compound; system; theory; remark; ε(0/-2) − E_VBM, 4H-SiC [eV]; ε(-1/-2) − E_VBM, 4H-SiC [eV]; ε(-2/-3) − E_VBM, 4H-SiC [eV]
C vacancy near the interface of SiO2 on 4H-SiC(1-100); 5.6 Å into the 4H-SiC from interface 1, at a site bonded to 4 Si; TASK; "one site in one model; a metastable level in HSE06; not converged with the cell's size; an unsure charge correction; the same calculation in HSE06 missed its lab check"; 1.91; 1.37; 2.12